Calculated properties

Task: estimate the r²SCAN result for the trigonal Na₃InCl₆(0001) surface (6.2 Å film).
Answer: computed smallest direct gap 4.713 eV

Task: estimate the r²SCAN result for Co₄Pd₂Ni (space group R3m).
Answer: density of states within about 0.4 eV of the Fermi level 0.966 states/eV per atom, spin polarisation near the Fermi level -68.44 % and largest spin moment on one atom 2.037 μB

Task: estimate the HSE result for the Au_Pd defect in Hf₂PdSb₃ (space group P4̄m2) (1 in 4).
Answer: density of states within about 0.4 eV of the Fermi level 0.371 states/eV per atom

Task: estimate the vdW-DF2 result for SrSb₂O₆ (strontium metaantimonate) (space group C2/m).
Answer: energy of formation -1.72 eV per atom